When Ti2O(PO4)2 (P-1) (T = 300 K) is calculated with DFT-r2SCAN, the lattice thermal conductivity (a) is 3.6 W/(m K), the lattice thermal conductivity (b) is 2.7 W/(m K) and the lattice thermal conductivity (c) is 3.9 W/(m K). When negative charge carriers (e⁻) in Sr2CuZn2P3 (P63/mmc) is calculated with HSE06 + SOC, the highest power factor over relaxation time (300 K) is 17 ×10¹⁰ W/(m K² s), the highest power factor over relaxation time (600 K) is 51 ×10¹⁰ W/(m K² s) and the highest power factor over relaxation time (900 K) is 86 ×10¹⁰ W/(m K² s). We ran r²SCAN with HSE06 band edges on Cl on O's site in zircon-type ScVO4 (I41/amd) (in the growth that favours it most) (remark: further charges may be stable) and found that its formation energy with Fermi level at valence band top (charge +1) is -0.83 eV. When a PbI2/SiH van der Waals heterostructure is calculated with HSE06 with a spin-orbit shift, the theoretical lower sheet's gap is 2.907 eV and the theoretical upper sheet's gap is 2.450 eV. We ran r²SCAN with HSE06 band edges on niobium on the tungsten site (Nb_{W}) in tristrontium tungstate (R-3) (3b site (0, 0, 0.5), under growth conditions most favorable to the defect) and found that its formation energy with Fermi level at valence band top (charge 0) is 1.36 eV and its formation energy with Fermi level at valence band top (charge -1) is 2.47 eV. We ran HSE06 + SOC on p-type carriers in Sc2GeO5 (C2/c) and found that its Seebeck coefficient at 300 K (doping 1e+21 per cm³) is 74 μV/K. We ran r²SCAN + SOC on Ca3Ni7Pd2 (R-3m) and found that its orbital moments (spins along a, Pd) is 0.011 μB. When the 197Au Mössbauer resonance in Cs3RbAu2P2 (Pm) is calculated with r²SCAN+rVV10, the quadrupole splitting (Au) is -6.42 mm/s, the field gradient Vzz (Au) is -60.5 ×10²¹ V/m² and the field gradient's asymmetry (Au) is 0.04.